Calculated properties

an extra Cu atom in amorphous ZrO2, charge +2, Fermi level at mid-gap, mean over cells' lowest sites | r²SCAN+rVV10 on r²SCAN geometries (remark: not checked against measurements; a learned potential made the glass) | dissolution energy relative to bulk Cu 0.48 eV | incorporation energy relative to an isolated Cu atom -3.65 eV
NiAl (space group Pm-3m), Zr on Al's site | RPBE on r²SCAN geometries (remark: not checked against measurements) | defect formation energy of dissolved Zr, chemical potentials fixed by bulk Zr and bulk Al 0.96 eV
TaSi2 (space group P6222), Co on Si's site, rich limits set by the pure elements or spontaneous vacancies, ignoring other compounds | DFT (r2SCAN) (remark: not checked against measurements) | dissolution energy of Co from bulk Co (Ta-rich) 0.31 eV | dissolution energy of Co from bulk Co (Si-rich) 1.00 eV
interstitial Sn in amorphous SiO₂, charge +2, Fermi level at mid-gap, mean over cells' lowest sites | HSE06 on r²SCAN geometries (remark: not checked against measurements; a learned potential made the glass) | incorporation energy relative to an isolated Sn atom -0.61 eV
interstitial Mg in amorphous TiO₂, charge +2, Fermi level at mid-gap, mean over cells' lowest sites | DD-PBE0 on r²SCAN geometries (remark: not checked against measurements; a learned potential made the glass) | incorporation energy relative to an isolated Mg atom -7.02 eV
IrAl (space group #221), Cl interstitial, most stable site, Cl next to 2 Al and 2 Ir, Cl taken from Cl2 gas | RPBE on rescaled r²SCAN geometries (remark: not checked against measurements; the real crystal is probably full of vacancies, unlike this ideal one; the small cell strains the interstitial, raising its energy) | E_sol (no ZPE) 7.96 eV | solution energy including r2SCAN zero-point energy 8.02 eV
NiSi (space group #62), Na interstitial | RPBE on r²SCAN geometries (remark: not checked against measurements; it pushes an atom of Ni off its site) | dissolution energy of Na, referenced to bulk Na 3.92 eV
non-crystalline Al₂SiO₅, one N2 molecule, at one cell's lowest site, centred 2.48 Å from the nearest atom of the undisturbed glass, closest contact N to O 2.48 Å | r²SCAN on r²SCAN+rVV10 geometries (remark: not checked against measurements; a learned potential made the glass) | E_sol (vs. free gas, < 0 if bound) 1.11 eV